* thermally activated atomic layer deposition of NiAl on the Al termination of NiAl(100) by alternating exposure to Ni(N,N,N',N'-tetramethylethylenediamine)Cl₂ and then AlH(CH₃)₂, doses: 10 Pa for 2 s then 100 Pa for 10 s, with 5 s purges, tmeda: tetramethylethylenediamine: a mean-field microkinetic model on r²SCAN+rVV10//rev-vdW-DF2 (worse than guessing on published processes) (remark: this model missed its lab check; growth from the precursor alone may be false; the precursor already loosens a ligand as it lands; the model has no sink for the precursor's carbon, so any that stays limits growth; the precursor may be bound too weakly, as this method favours another spin; saturation is unsure, as dense layers rebuild the surface; the cycles deposit an excess of the co-reactant's metal, with solid C favoured; the co-reactant alone keeps depositing its own metal) net number of Al atoms deposited per unit area per cycle at 200 °C 2600 atoms/nm², net number of Ni atoms deposited per unit area per cycle at 200 °C 0.067 atoms/nm², net number of Al atoms deposited per unit area per cycle at 400 °C 1e+06 atoms/nm², net number of Ni atoms deposited per unit area per cycle at 400 °C 0.11 atoms/nm²
* thermal atomic layer deposition of Ni₂Al₃ from Ni(CH₂CHCH₂)₂ followed by Al(C₂H₅)₃ on the Al-terminated Ni₂Al₃(101̄1) surface, doses: 10 Pa for 2 s then 100 Pa for 10 s, with 5 s purges: a mean-field microkinetic model on rev-vdW-DF2 (worse than guessing on published processes) (remark: this model missed its lab check; growth from the precursor alone may be false; the precursor already loosens a ligand as it lands; the model has no sink for the precursor's carbon, so any that stays limits growth; saturation is unsure, as dense layers rebuild the surface; growth, with solid C favoured; the co-reactant alone keeps depositing its own metal) net number of Al atoms deposited per unit area per cycle at 400 °C 0.25 atoms/nm², net number of Ni atoms deposited per unit area per cycle at 400 °C 0.17 atoms/nm²
* thermal ALD of CuAl2 on Al/Cu-terminated θ-CuAl2(101) from Cu(acac)2, then Al(CH3)3, doses: 10 Pa for 2 s then 100 Pa for 10 s, with 5 s purges, acac: acetylacetonate: a mean-field microkinetic model on optB88-vdW//rev-vdW-DF2 (worse than guessing on published processes) (remark: this model missed its lab check; growth from the precursor alone may be false; the precursor already loosens a ligand as it lands; the model has no sink for the precursor's carbon, so any that stays limits growth; saturation is unsure, as dense layers rebuild the surface; growth, off the film's composition, with solid C favoured; the co-reactant alone keeps depositing its own metal; not yet steady) net number of Al atoms deposited per unit area per cycle at 300 °C 0.12 atoms/nm², net number of Cu atoms deposited per unit area per cycle at 300 °C 0.26 atoms/nm²
* Ru(acac)3/Al(C₂H₅)₃ thermal ALD process for RuAl on Al/Ru-terminated RuAl(110), doses: 10 Pa for 2 s then 100 Pa for 10 s, with 5 s purges, acac: acetylacetonate: a mean-field microkinetic model on rev-vdW-DF2 (worse than guessing on published processes) (remark: this model missed its lab check; the precursor already loosens a ligand as it lands; the model has no sink for the precursor's carbon, so any that stays limits growth; no growth of RuAl, with solid Al2O3 favoured; that may be false, as this functional puts deposition too far uphill; the co-reactant alone keeps depositing its own metal) net number of Al atoms deposited per unit area per cycle at 300 °C 0.029 atoms/nm², net number of Ru atoms deposited per unit area per cycle at 300 °C 0.00 atoms/nm²
* thermal ALD of CoAl on Al/Co-terminated CoAl(110) using CoH(PF₃)₄, Al(CH₃)₂Cl and H₂ in sequence, doses: 10 Pa for 2 s then 100 Pa for 10 s then 100 Pa for 10 s, with 5 s purges: a mean-field microkinetic model on RPBE//rev-vdW-DF2 (worse than guessing on published processes) (remark: this model missed its lab check; growth from the precursor alone may be false; no growth of CoAl; that may be false, as this functional puts deposition too far uphill) net number of Al atoms deposited per unit area per cycle at 300 °C 0.0064 atoms/nm²